DFT results

We ran r2SCAN+U+rVV10 on monoclinic EuMnI$_{4}$ in No. 10 and found that its volume per atom is 38.5 A^3/atom.